Task: estimate the r2SCAN+rVV10 result for the ligand transfer F* + Si(CH3)4 → CH3* + SiF(CH3)3, which hands CH3 to a top Y atom (originally bonded to 3 O and 3 F) on surface-fluorinated bixbyite Y2O3(111) (F coverage: 3.1 atoms/nm²) (periodic surface cell, 1.94 nm² in area).
Answer: Bader charge of the reacting Y atom at the transition state 2.19 e, Bader charge of the reacting F atom at the transition state -0.92 e, Bader charge of the reacting Si atom at the transition state 2.98 e and Bader charge of the reacting C atom at the transition state -0.44 e